Simulation summary

Calculations on the reaction Si-O + HCl → Si-Cl + H-O of one molecule with one Si-O bond in Si₂₂C₂₂O₃₃H₆₆ supercell representing low-k OSG (SiCOH) with one terminal methyl per Si (for one representative 1.63 Å Si–O bond, attacked Si coordinated by 3 O and 1 C, leaving O by 2 Si, Si–O–Si angle 133°) with PBE0-D3(BJ) on r2SCAN+rVV10 geometries (remark: the glass is a bond-switching model) yield a calculated E_LUMO − E_HOMO at Γ for the starting cell without the molecule of 7.60 eV, a calculated zone-center band gap of the supercell with the intact molecule next to the reaction site of 7.63 eV, a calculated band gap E_g at Γ for the transition structure of 7.10 eV and a calculated product-state energy gap of the cell at the Gamma point of 7.59 eV.
Calculations on the reaction Si-N + H2O → Si-OH + H-N of one molecule with one Si-N bond in a-Si₄O₅N₂ (one representative scissile bond of 1.73 Å making angles of 131° and 131° at N, first shells: 2 O and 2 N around the attacked Si, 3 Si around the leaving N) with PBE0-D3(BJ) on r2SCAN+rVV10 geometries (remark: a learned potential made the glass; the attacked bond doesn't fully break) yield a calculated product-state energy gap of the cell at the Gamma point of 5.95 eV.
With PBE0-D3(BJ) on r2SCAN+rVV10 geometries, we obtain for the reaction Si-O + NH3 → Si-NH2 + H-O of one molecule with one Si-O bond in OSG (SiCOH) with one methyl group per three Si atoms (modeled as Si₃₀C₁₀O₅₅H₃₀) (scissile bond 1.63 Å, one site picked for low product energy, Si reaction center bound to 3 O and 1 C, departing O bound to 2 Si at 151° from the scissile bond) (remark: the glass is a bond-switching model) a calculated E_LUMO − E_HOMO at Γ for the starting cell without the molecule of 8.00 eV, a calculated zone-center band gap of the supercell with the intact molecule next to the reaction site of 6.79 eV, a calculated band gap E_g at Γ for the transition structure of 6.94 eV and a calculated product-state energy gap of the cell at the Gamma point of 7.10 eV.
With PBE0-D3(BJ) on r2SCAN+rVV10 geometries, we obtain for the reaction Si-O + H2 → Si-H + H-O of one molecule with one Si-O bond in borophosphosilicate glass (Si₂₈B₆P₄O₇₅, B:P:Si = 3:2:14) (for cleavage of one 1.6 Å bond selected for a low transition-state energy, where the attacked Si has 4 O neighbors and the departing O has 2 Si neighbors, with an Si–O–Si angle of 149°) (remark: the glass is a bond-switching model; a higher saddle may lie on the way) a calculated band gap E_g at Γ for the transition structure of 7.15 eV.
With r2SCAN+rVV10, we obtain for the reaction Si-H + H2O → Si-OH + H2 of one molecule with one Si-H bond in amorphous SiCN:H with a hydrogen content of 21 at.% (simulation cell Si₄₆N₃₂C₂₆H₂₈) (one typical 1.46 Å Si–H bond, bonded neighbours: 1 H and 3 N for the target Si, 1 Si for the outgoing H) (remark: the glass is a bond-switching model; this glass's gap and easiest reactions may be those of defects) a calculated E_LUMO − E_HOMO at Γ for the starting cell without the molecule of 3.15 eV, a calculated zone-center band gap of the supercell with the intact molecule next to the reaction site of 3.23 eV, a calculated band gap E_g at Γ for the transition structure of 3.16 eV and a calculated product-state energy gap of the cell at the Gamma point of 3.12 eV.
With PBE0-D3(BJ) on r2SCAN+rVV10 geometries, we obtain for the reaction Si-CH3 + HCl → Si-Cl + CH4 of one molecule with one Si-CH3 bond in amorphous SiCN:H with a hydrogen content of 39 at.% (simulation cell Si₃₆N₂₂C₂₈H₅₄) (at a typical Si–C linkage of 1.86 Å, target Si bonded to 2 N and 2 C, leaving C to 3 H and 1 Si, with Si–C–X angles of 110°, 110° and 113°) (remark: the glass is a bond-switching model; the highest of 2 saddles; a higher saddle may lie on the way) a calculated band gap E_g at Γ for the transition structure of 5.56 eV.
Calculations on the reaction Si-O + HCl → Si-Cl + H-O of one molecule with one Si-O bond in glassy phosphosilicate network of composition Si₃₂P₄O₇₄ with 0.125 P atoms per Si (attack at the Si of one SiO4 unit, 1.62 Å bond taken as typical, leaving O shared by 2 Si with a bridging angle of 141°) with PBE0-D3(BJ) on r2SCAN+rVV10 geometries (remark: the glass is a bond-switching model; the highest of 2 saddles) yield a calculated band gap E_g at Γ for the transition structure of 5.75 eV.
With r2SCAN+rVV10, we obtain for the reaction Al-O + HF → Al-F + H-O of one molecule with one Al-O bond in a-Al₂SiO₅ (cleavage of one 1.72 Å bond chosen for a low-lying transition state, between an attacked Al bonded to 4 O and a leaving O bonded to 1 Si and 1 Al with a bond angle of 121°) (remark: a learned potential made the glass; the attacked bond doesn't fully break) a calculated band gap E_g at Γ for the transition structure of 4.55 eV and a calculated product-state energy gap of the cell at the Gamma point of 4.24 eV.
With PBE0-D3(BJ) on r2SCAN+rVV10 geometries, we obtain for the reaction Si-Si + H2 → Si-H + H-Si of one molecule with one Si-Si bond in hydrogenated amorphous silicon carbide (a-SiC:H, 42 at.% H, Si₄₀C₄₄H₆₀ cell) (for one 2.41 Å bond taken as typical, between an attacked Si with 3 C and 1 Si nearest neighbours and a leaving Si with 3 C and 1 Si at 100°, 104° and 118° to the bond) (remark: the glass is a bond-switching model; the molecule is no longer intact at the start) a calculated zone-center band gap of the supercell with the intact molecule next to the reaction site of 4.52 eV.
Calculations on the reaction Al-O + H2O → Al-OH + H-O of one molecule with one Al-O bond in a-HfAl₂O₅ (scission of one typical 1.75 Å bond, first shell of attacked Al: 4 O, of departing O: 1 Al + 2 Hf, O-centered angles involving this bond 96° and 126°) with PBE0-D3(BJ) on r2SCAN+rVV10 geometries (remark: a learned potential made the glass; the attacked bond doesn't fully break) yield a calculated band gap E_g at Γ for the transition structure of 6.30 eV and a calculated product-state energy gap of the cell at the Gamma point of 6.39 eV.
Calculations on the reaction Si-O + HF → Si-F + H-O of one molecule with one Si-O bond in low-density SiO₂ glass (for cleavage of one 1.61 Å bond selected for a low transition-state energy, where the attacked Si has 4 O neighbors and the departing O has 2 Si neighbors, with an Si–O–Si angle of 125°) with r2SCAN+rVV10 (remark: the glass is a bond-switching model) yield a calculated E_LUMO − E_HOMO at Γ for the starting cell without the molecule of 6.31 eV, a calculated zone-center band gap of the supercell with the intact molecule next to the reaction site of 6.28 eV and a calculated product-state energy gap of the cell at the Gamma point of 6.30 eV.
Calculations on the reaction Si-H + NH3 → Si-NH2 + H2 of one molecule with one Si-H bond in hydrogenated amorphous silicon nitride (SiN:H) with 20% H (modelled as Si44N62H26) (at one 1.48 Å bond picked as typical, with the attacked Si bonded to H at 1.48, N at 1.73, N at 1.74 and N at 1.81 Å, and the leaving H to 1 Si) with r2SCAN+rVV10 (remark: the glass is a bond-switching model) yield a calculated E_LUMO − E_HOMO at Γ for the starting cell without the molecule of 4.42 eV, a calculated zone-center band gap of the supercell with the intact molecule next to the reaction site of 4.48 eV, a calculated band gap E_g at Γ for the transition structure of 3.80 eV and a calculated product-state energy gap of the cell at the Gamma point of 4.33 eV.
Calculations on the reaction Si-O + H2O → Si-OH + H-O of one molecule with one Si-O bond in a-Y₂Si₂O₇ (single site picked for low TS energy, d(Si–O) = 1.57 Å, attacked Si coordination 4 O, leaving O coordination 1 Si + 1 Y, ∠Si–O–Y = 139°) with PBE0-D3(BJ) on r2SCAN+rVV10 geometries (remark: a learned potential made the glass) yield a calculated E_LUMO − E_HOMO at Γ for the starting cell without the molecule of 6.71 eV and a calculated zone-center band gap of the supercell with the intact molecule next to the reaction site of 6.73 eV.
With PBE0-D3(BJ) on r2SCAN+rVV10 geometries, we obtain for the reaction Hf-O + H2 → Hf-H + H-O of one molecule with one Hf-O bond in a-HfSiO₄ (attack on Hf bonded to 6 O, cleaving one typical 2.06 Å bond to O that links 3 Hf, at 111° and 115° to that bond) (remark: a learned potential made the glass; the attacked bond doesn't fully break) a calculated band gap E_g at Γ for the transition structure of 4.95 eV and a calculated product-state energy gap of the cell at the Gamma point of 5.44 eV.
With PBE0-D3(BJ) on r2SCAN+rVV10 geometries, we obtain for the reaction Sn-O + HF → Sn-F + H-O of one molecule with one Sn-O bond in a-SnO₂ (one scissile bond of 2.05 Å selected for a low-lying transition state, with 5 O around the target Sn and 3 Sn around the leaving O, whose other bonds are at 106° and 126° to it) (remark: a learned potential made the glass; the molecule falls apart with no barrier; the attacked bond doesn't fully break) a calculated product-state energy gap of the cell at the Gamma point of 3.14 eV.
Calculations on the reaction Si-C + H2O → Si-OH + H-C of one molecule with one Si-C bond in OSG (SiCOH) with a Si-CH₂-Si to Si-O-Si ratio of 1:3 (Si₃₂C₁₆O₄₈H₃₂ cell) (one bond chosen for a low TS, 1.84 Å long, coordination 2 O + 2 C at the attacked Si and 2 H + 2 Si at the leaving C, angles to the bond at that C 105°, 113°, 122°) with PBE0-D3(BJ) on r2SCAN+rVV10 geometries (remark: the glass is a bond-switching model) yield a calculated E_LUMO − E_HOMO at Γ for the starting cell without the molecule of 7.01 eV, a calculated zone-center band gap of the supercell with the intact molecule next to the reaction site of 6.96 eV, a calculated band gap E_g at Γ for the transition structure of 6.50 eV and a calculated product-state energy gap of the cell at the Gamma point of 7.00 eV.
With r2SCAN+rVV10, we obtain for the reaction Ta-O + NH3 → Ta-NH2 + H-O of one molecule with one Ta-O bond in a-Ta₂O₅ (one bond chosen for product stability, 1.92 Å long, coordination 5 O at the attacked Ta and 2 Ta at the leaving O, angle at that O 153°) (remark: a learned potential made the glass) a calculated E_LUMO − E_HOMO at Γ for the starting cell without the molecule of 3.66 eV and a calculated zone-center band gap of the supercell with the intact molecule next to the reaction site of 3.70 eV.
Calculations on the reaction Si-N + HF → Si-F + H-N of one molecule with one Si-N bond in amorphous SiOCN with 11% H (modelled as Si40O40N18C10H14) (at one 1.73 Å bond picked for a low transition state, with the attacked Si bonded to 3 O and 1 N, and the leaving N to 1 H and 2 Si at angles of 116° and 116° to the bond) with PBE0-D3(BJ) on r2SCAN+rVV10 geometries (remark: the glass is a bond-switching model) yield a calculated E_LUMO − E_HOMO at Γ for the starting cell without the molecule of 6.04 eV, a calculated zone-center band gap of the supercell with the intact molecule next to the reaction site of 6.07 eV and a calculated product-state energy gap of the cell at the Gamma point of 6.20 eV.
Calculations on the reaction Si-N + HF → Si-F + H-N of one molecule with one Si-N bond in SiBCN glass (H atomic fraction 8%, model stoichiometry Si₂₈B₂₄N₅₄C₈H₁₀) (one 1.8 Å bond picked for low TS energy and forming Si–N–Si angles of 100° and 107°, with 3 N and 1 C on the attacked Si and 3 Si on the leaving N) with PBE0-D3(BJ) on r2SCAN+rVV10 geometries (remark: the glass is a bond-switching model; this glass's gap and easiest reactions may be those of defects; the attacked bond doesn't fully break) yield a calculated band gap E_g at Γ for the transition structure of 4.36 eV and a calculated product-state energy gap of the cell at the Gamma point of 4.33 eV.
With PBE0-D3(BJ) on r2SCAN+rVV10 geometries, we obtain for the reaction La-O + HF → La-F + H-O of one molecule with one La-O bond in a-La₂O₃ (one 2.39 Å bond screened for low saddle-point and product energies, nearest neighbours 6 O for the attacked La and 3 La for the leaving O, whose remaining bonds lie 105° and 106° from this one) (remark: a learned potential made the glass; the molecule falls apart with no barrier; the attacked bond doesn't fully break) a calculated product-state energy gap of the cell at the Gamma point of 5.74 eV.
With PBE0-D3(BJ) on r2SCAN+rVV10 geometries, we obtain for the reaction Si-N + HF → Si-F + H-N of one molecule with one Si-N bond in Si-rich a-SiN:H with 13 at.% H (Si₅₂N₅₆H₁₆ model) (one representative scissile bond of 1.75 Å making angles of 108° and 125° at N, first shells: 1 H and 3 N around the attacked Si, 3 Si around the leaving N) (remark: the glass is a bond-switching model; the attacked bond doesn't fully break) a calculated band gap E_g at Γ for the transition structure of 3.96 eV and a calculated product-state energy gap of the cell at the Gamma point of 3.93 eV.
Calculations on the reaction Si-F + H2O → Si-OH + HF of one molecule with one Si-F bond in FSG dielectric (SiOF) with [F] = 7 at.% (Si₃₆F₈O₆₈) (at one typical bond of length 1.58 Å, where the Si under attack is bound to F at 1.58 Å and three O at 1.60, 1.60 and 1.63 Å, and the departing F to 1 Si) with PBE0-D3(BJ) on r2SCAN+rVV10 geometries (remark: the glass is a bond-switching model) yield a calculated E_LUMO − E_HOMO at Γ for the starting cell without the molecule of 8.45 eV, a calculated zone-center band gap of the supercell with the intact molecule next to the reaction site of 7.62 eV, a calculated band gap E_g at Γ for the transition structure of 8.20 eV and a calculated product-state energy gap of the cell at the Gamma point of 8.35 eV.
Calculations on the reaction Si-O + NH3 → Si-NH2 + H-O of one molecule with one Si-O bond in a-Si₂N₂O (for one representative 1.61 Å Si–O bond, attacked Si coordinated by 3 O and 1 N, leaving O by 2 Si, Si–O–Si angle 122°) with PBE0-D3(BJ) on r2SCAN+rVV10 geometries (remark: a learned potential made the glass; the attacked bond doesn't fully break) yield a calculated band gap E_g at Γ for the transition structure of 5.99 eV and a calculated product-state energy gap of the cell at the Gamma point of 5.98 eV.
With PBE0-D3(BJ) on r2SCAN+rVV10 geometries, we obtain for the reaction Si-O + NH3 → Si-NH2 + H-O of one molecule with one Si-O bond in a-MgSiO₃ (at one 1.56 Å bond picked for a low transition state and for a low product, with the attacked Si bonded to 4 O, and the leaving O to 1 Si and 1 Mg at an angle of 135° to the bond) (remark: a learned potential made the glass) a calculated E_LUMO − E_HOMO at Γ for the starting cell without the molecule of 6.18 eV and a calculated zone-center band gap of the supercell with the intact molecule next to the reaction site of 6.36 eV.
Calculations on the reaction Hf-O + HF → Hf-F + H-O of one molecule with one Hf-O bond in a-HfO₂ (one representative bond of length 2.17 Å between the attacked Hf (bound to 7 O) and the departing O (bound to 4 Hf, at 101°, 106° and 130° to the bond)) with PBE0-D3(BJ) on r2SCAN+rVV10 geometries (remark: a learned potential made the glass) yield a calculated E_LUMO − E_HOMO at Γ for the starting cell without the molecule of 6.33 eV.
Calculations on the reaction Si-OH + H2 → Si-H + H2O of one molecule with one Si-OH bond in OH-containing amorphous SiO₂ (OH/Si molar ratio 1/6, cell composition Si₃₆O₇₅H₆) (cleavage of one 1.62 Å bond chosen for a low-lying transition state, between an attacked Si bonded to 4 O and a leaving O bonded to 1 H and 1 Si with a bond angle of 114°) with PBE0-D3(BJ) on r2SCAN+rVV10 geometries (remark: the glass is a bond-switching model; the highest of 2 saddles) yield a calculated band gap E_g at Γ for the transition structure of 6.75 eV.
With PBE0-D3(BJ) on r2SCAN+rVV10 geometries, we obtain for the reaction Si-O + H2O → Si-OH + H-O of one molecule with one Si-O bond in amorphous silicon oxycarbide with 9% C and no H (modelled as Si42C10O64) (at one 1.61 Å bond picked as typical, with the attacked Si bonded to 4 O, and the leaving O to 2 Si at an angle of 129° to the bond) (remark: the glass is a bond-switching model) a calculated E_LUMO − E_HOMO at Γ for the starting cell without the molecule of 6.84 eV and a calculated zone-center band gap of the supercell with the intact molecule next to the reaction site of 6.85 eV.
Calculations on the reaction Si-O + H2O → Si-OH + H-O of one molecule with one Si-O bond in a-Zn₂SiO₄ (single site chosen for a low-energy product: bond length 1.59 Å, Si under attack bound to 4 O, departing O bound to 1 Si and 1 Zn with a bond angle of 145°) with PBE0-D3(BJ) on r2SCAN+rVV10 geometries (remark: a learned potential made the glass; the molecule splits at another bond first) yield a calculated product-state energy gap of the cell at the Gamma point of 4.85 eV.
With PBE0-D3(BJ) on r2SCAN+rVV10 geometries, we obtain for the reaction Ti-O + HF → Ti-F + H-O of one molecule with one Ti-O bond in a-TiO₂ (attack on Ti bonded to 6 O, cleaving one typical 1.92 Å bond to O that links 3 Ti, at 97° and 155° to that bond) (remark: a learned potential made the glass; the molecule splits at another bond first; the attacked bond doesn't fully break) a calculated product-state energy gap of the cell at the Gamma point of 4.94 eV.
With r2SCAN+rVV10, we obtain for the reaction La-O + H2O → La-OH + H-O of one molecule with one La-O bond in amorphous LaAlO3 (at one 2.48 Å bond picked as typical, with the attacked La bonded to 8 O, and the leaving O to 4 La at angles of 94°, 98° and 147° to the bond) (remark: a learned potential made the glass) a calculated E_LUMO − E_HOMO at Γ for the starting cell without the molecule of 4.14 eV and a calculated zone-center band gap of the supercell with the intact molecule next to the reaction site of 4.01 eV.
With r2SCAN+rVV10, we obtain for the reaction Ge-O + HF → Ge-F + H-O of one molecule with one Ge-O bond in amorphous GeO2 (at one 1.73 Å bond picked for a low transition state, with the attacked Ge bonded to 4 O, and the leaving O to 2 Ge at an angle of 130° to the bond) (remark: a learned potential made the glass) a calculated E_LUMO − E_HOMO at Γ for the starting cell without the molecule of 3.92 eV and a calculated zone-center band gap of the supercell with the intact molecule next to the reaction site of 3.90 eV.
Calculations on the reaction Sc-O + H2O → Sc-OH + H-O of one molecule with one Sc-O bond in a-Sc₂O₃ (at one 2.11 Å bond picked for a low transition state and for a low product, with the attacked Sc bonded to 6 O, and the leaving O to 4 Sc at angles of 101°, 104° and 113° to the bond) with PBE0-D3(BJ) on r2SCAN+rVV10 geometries (remark: a learned potential made the glass) yield a calculated E_LUMO − E_HOMO at Γ for the starting cell without the molecule of 5.94 eV and a calculated zone-center band gap of the supercell with the intact molecule next to the reaction site of 6.01 eV.